Simulation summary

Sc3Se (Cmcm), (001) slab, 12.7 Å thick layer by DFT-HSE06 → density of electronic states g(E) within roughly 0.2 eV on either side of the Fermi level 0.816 states/eV per atom